First-principles data

scalar-relativistic Hartree-Fock gives an isolated H⁰–Pd⁰ atom pair (energies in the center-of-mass system, classical scattering by the repulsive branch of the lowest state identified) (remark: not checked against measurements) a momentum transfer cross-section σ_mt at a collision energy of 100 eV of 1.02 Å², a momentum transfer cross-section σ_mt at a collision energy of 300 eV of 0.510 Å², a momentum transfer cross-section σ_mt at a collision energy of 1000 eV of 0.185 Å² and a momentum transfer cross-section σ_mt at a collision energy of 3000 eV of 0.0588 Å². HSE06 gives interstitial F in zinc-blende GeSi [F-43m] (remark: a lower state may be missing; this method missed its lab check) a transition level (−1/+1) above E_v of 0.34 eV and a transition level (−1/+1) below E_c of 0.75 eV. transition-state theory on ωB97M-V//PBE0-D3(BJ) gives the gas-phase reaction TiCp2Et2 → TiCp2HEt + C2H4 (remark: not checked against measurements) a base-10 logarithm of the high-pressure limiting rate constant (in s⁻¹) at 200 °C of -1.9, a base-10 logarithm of the high-pressure limiting rate constant (in s⁻¹) at 300 °C of 0.7 and a base-10 logarithm of the high-pressure limiting rate constant (in s⁻¹) at 400 °C of 2.5. r2SCAN gives As substituting for N (As_N) in sinoite (disilicon dinitride oxide) (remark: this charge state isn't settled) a distance between As and its nearest neighbor Si in the -3 charge state of 2.18 Å and a displacement of As from the lattice site in charge state -3 of 2.26 Å. r2SCAN gives an O atom (neighbours In at 2.09 Å (which has 6 O), In at 2.15 Å (6 O), In at 2.18 Å (6 O), In at 2.32 Å (6 O)) in glassy In2O3 (defect-free, melt-quenched sample 2) (remark: not checked against measurements; a learned potential made the glass) an initial-state contribution to the O 1s binding energy shift from the average over O atoms in the defect-free film of 0.01 eV. RPBE + harmonic transition-state theory on rescaled rev-vdW-DF2 geometries and vibrations predicts that inward diffusion of H at the Rh(110) surface (1.6 H atoms/nm², from its most stable site on the surface to that up to 2.15 Å deep, no tunneling) has a lg(k/s⁻¹) at 200 °C of 5.5, a lg(k/s⁻¹) at 300 °C of 6.8 and a lg(k/s⁻¹) at 400 °C of 7.7. r2SCAN gives an In atom (bonded to 5 O; 3.40 Å from the defect) at an O vacancy holding two H (charge 0; as two H on metals; the missing O was bonded to 1 Ga and 3 Zn; nearest metals Zn at 1.7 Å, Zn at 1.9 Å, Zn at 1.9 Å, Ga at 2.4 Å and In at 3.5 Å) in a-In–Ga–Zn–O with cation ratio In:Ga:Zn = 1:2:1 (remark: not checked against measurements; a learned potential made the glass; includes a lasting rearrangement of the glass; with the core hole its sign may differ) an initial-state contribution to the In 1s binding energy shift from the average over In atoms in the defect-free film of 0.04 eV and an initial-state indium 1s core-electron binding energy minus that of the same atom without the defect of -0.06 eV. LAK on r2SCAN geometries gives an O atom (bonded to 1 In and 2 Ga; 3.42 Å from the defect) at an O vacancy (charge 0; the missing O was bonded to 1 In, 1 Ga and 2 Zn; nearest metals Ga at 1.5 Å, Zn at 1.8 Å, In at 2.3 Å, Zn at 2.6 Å and Ga at 3.4 Å) in amorphous InGaZnO4 (cooled at 270 K/ps) (remark: such values missed their lab check; a learned potential made the glass; the structure isn't a minimum in HSE06; includes a lasting rearrangement of the glass) an electric quadrupole coupling constant C_Q of the O-17 nucleus of 4.68 MHz. r2SCAN gives substitutional Cr (Cr_Ti) in alpha-titanium (remark: the same calculation in PBEsol missed its lab check) a relaxation volume of -1.8 Å3, a biaxial strain coefficient of the formation energy, (001) plane, tensile strain positive of 12 meV/% and a dE_f/dε (uniaxial stress ∥ [100], tensile ε > 0) of 4 meV/%. r2SCAN predicts that Cr in an interstitial position (Cr_i) in monoclinic hafnium dioxide [P21/c] (remark: this charge state isn't settled) has a distance between Cr and its nearest neighbor O in the -1 charge state of 2.02 Å. harmonic transition-state theory on RPBE//rev-vdW-DF2 gives the reaction AlH3Cl* + Cu* → AlH2Cl* + CuH* on Al-terminated θ-CuAl2(001) (remark: the saddle has no imaginary mode on a rigid slab) a log10(k_rev/s⁻¹) at 300 °C, per site at unit coverages of 9.7. r2SCAN on r2SCAN+rVV10 geometries gives a C atom (bonded to 3 H and C; one of 4 alike) of gaseous tetraethoxohafnium (Hf(OEt)4) (isolated gas-phase molecule) a ground-state QTAIM charge of C of 0.03 e, a q_Bader(C) with the core hole (hole charge included) of -1.13 e and a range (max − min) of C 1s shifts over like atoms in the initial-state approximation of 0.08 eV. r2SCAN on r2SCAN+rVV10 geometries gives the reaction Si-O + HF → Si-F + H-O of one molecule with one Si-O bond in Al2SiO5 with an amorphous structure (attack on Si with 4 O ligands, at one bond of length 1.57 Å selected for a low TS, leaving O attached to 1 Si and 1 Al at 121° relative to the bond) (remark: not checked against measurements; a learned potential made the glass; other bonds change too; the search is unsure in glasses with a metal) an encounter complex energy relative to the infinitely separated molecule and glass of -0.19 eV. optB88-vdW//rev-vdW-DF2 predicts that the elementary step SiF3N(CH3)2* + * → SiF2N(CH3)2* + F* on NiSi2(111) with Si termination (remark: not checked against measurements) has a reaction energy relative to isolated adsorbed species, without coadsorbate interactions of -0.42 eV. transition-state theory on r2SCAN+rVV10 gives the reaction [C6H5N]H* + MoO2Cl2 → [C6H5N]MoO2Cl* + HCl at a full inhibitor layer of aniline (bound by aniline + OH* → C6H6N* + H2O; 4.5 per nm²), less one molecule per cell, on amorphous Al2O3 with 7.2 OH per nm² (1.11 nm² cell, gas at 10 Pa) (remark: not checked against measurements; one patch of a glass that a learned potential made; the slab has a lower form; with estimated vibrations) a common logarithm of the net per-site reaction rate in s⁻¹ at 250 °C, competition from other reactions ignored of -1.8, a common logarithm of the net per-site reaction rate in s⁻¹ at 400 °C, competition from other reactions ignored of -1.7 and a common logarithm of the net per-site reaction rate in s⁻¹ at 550 °C, competition from other reactions ignored of -1.6. transition-state theory on r2SCAN+rVV10 predicts that the reaction [C2H3O2]* + Mo(PhEt)2 → [C2H3O2]Mo(PhEt)* + PhEt (Mo(PhEt)2 = bis(ethylbenzene)molybdenum) at a full inhibitor layer of acetic acid (bound by AcOH + NH2* → C2H3O2* + NH3; 4.3 per nm²), less one molecule per cell, on amorphous Si3N4 with 4.3 NH2 and 4.3 NH per 100 Å² of surface (A = 1.16 nm², P = 10 Pa) (remark: not checked against measurements; from a constrained structure, not a true saddle; its edge-sharing tetrahedra may be unusually reactive; one patch of a glass that a learned potential made; the constraint may raise the top; the slab has a lower form; with estimated vibrations) has an activation energy of the reaction from the adsorbed state, from the local Arrhenius slope at 250 °C of 1.97 eV, a log10 of the first-order pre-exponential factor for reaction of the adsorbed species in s⁻¹ at 250 °C of 11.6, a log10 of the first-order rate constant for reaction of the adsorbed species, in s⁻¹, at 250 °C of -7.4 and a log10 of the reactive uptake coefficient at 250 °C of -16.6.